Calculated properties

Q: What does PBE give for CoCuRh4O8 in F-43m (remark: doubtful: it includes the strain energy of another functional's geometry)?
A: The formation energy is -0.8 eV/atom.

Q: What does MACE-MPA-0 (machine-learned potential) give for ScYSi₂O₇ in C2, monoclinic?
A: The formation energy is -3.4 eV/atom.